Simulation summary

Formula  Space group  Method  Lowest direct exciton energy (G0W0+BSE) [eV]  Computed excitonic binding energy entering the optical bandgap [eV]
triclinic Tl4TeO5  P-1  G0W0 with the Bethe-Salpeter equation (from r2SCAN)  2.62  0.23
cristobalite-type BPO4  -  G0W0 with the Bethe-Salpeter equation (from r2SCAN)  10.26  1.28